DFT results

tetragonal V₄W₃ (I4/mmm, No. 139), +2.4% shear strain between [110] and [001] by DFT-PBEsol -> DOS within ~0.2 eV of EF 0.976 states/eV per atom, strain energy per atom 0.532 meV per atom, σ_shear 0.750 GPa